Calculated properties

| Formula | Symmetry | System | Method | Result |
|---|---|---|---|---|
| AlTi2C | P6_3/mmc, no. 194 | vacancy-assisted indium migration, substitutional on the Al site, paired with V_Al | r2SCAN meta-GGA | magnetic moment of In (at the transition state) 0 μB; relaxation volume (at the transition state) 6.5 Å³; shortest In-Ti distance (at the transition state) 2.89 Å; shortest In-Al distance (at the transition state) 3.06 Å |
| ZrB2 | P6/mmm, no. 191 | added In atom, on a B site, having kicked out the B atom | r2SCAN meta-GGA | magnetic moment of In 0 μB; relaxation volume 31.6 Å³; shortest In-B distance 2.12 Å; shortest In-Zr distance 2.68 Å |